Calculated properties

Formula & System & Functional & Remark & Result \\
\hline
V_O with H and F added, near the amorphous HfO$_2$/amorphous In$_3$GaZn$_2$O$_8$ interface & 0.5 Å into the amorphous In3GaZn2O8 from interface 1 & r2SCAN & one site in one model; one charge is only metastable; the glass itself may hold the carrier; the same calculation in HSE06 missed its lab check & thermodynamic transition level ε(+2/0) relative to the valence band maximum of amorphous In$_3$GaZn$_2$O$_8$ 1.54 eV \\
(100) face of bare copper & ordered monolayer of the sulfonic acid C18H38O3S (R-SO3H → RSO3* + ½ H2, R = octadecyl), 5.26 molecules per nm², 2 per cell & BEEF-vdW on rev-vdW-DF2 geometries & not checked against measurements & ΔE$_{rxn}$ per molecule (vs uncoated surface + gas, negative if favourable) -1.84 eV; bare-surface work function Φ$_0$ 4.74 eV \\
tetragonal P42/nmc HfO$_2$ with Ba substituting 6.25% of the cation sites and charge-compensating vacancies on 3.12% of the O sites & stress-free, one quasi-random Hf30Ba2O62 cell & r2SCAN & the same calculation in r2SCAN+rVV10 missed its lab check; the tetragonal cell is distorted, and is tetragonal only on average & direction-averaged clamped-strain static permittivity 27.3; lowest principal static κ at fixed strain 22.6; intermediate principal static κ at fixed strain 27.8; ε$_{max}$^S (static, largest principal value) 31.4 \\
Zn_Si in PtSi(011) (Si termination, depth 1.9 Å) & axes b < a < c & RPBE on rescaled rev-vdW-DF2 geometries & the same calculation in rev-vdW-DF2 missed its lab check on pure metals & ΔE$_{sub}$ (Zn from Zn(s), Si to Si(s)) 0.34 eV; E$_{segr}$ from a like site at 5.1 Å depth to this site (negative if exothermic) 0.41 eV \\